Within rev-vdW-DF2, CH3Br adsorbed on Si-terminated C54-TiSi2(111) is found to have a nearest-neighbour Br_ads–Ti_surf distance of 2.92 Å, a C–H bond distance in the adsorbate of 1.09 Å and a C–Br bond distance in the adsorbate of 1.99 Å.